First-principles data

compound; functional; remark; BDE at 0 K [eV]
gas-phase dissociation Si(NMe2) → Si + NMe2; r2SCAN-D4//ωB97X-D3(BJ); not checked against measurements; 3.80